Computed values

GGA-PBEsol run on TiVO3 in R3c (remark: not the ground state; doubtful) finished: formation energy = -2.71 eV/atom
N12 run on Bi3CuSiSe7 in P63 (remark: doubtful: it includes the strain energy of another functional's geometry) finished: formation energy = -0.32 eV/atom
GAM run on BaCaSnO4 in Cmc21 finished: formation energy = -2.07 eV/atom
rev-vdW-DF2 run on HfZr2NbSe8 in P2/m finished: formation energy = -1.21 eV/atom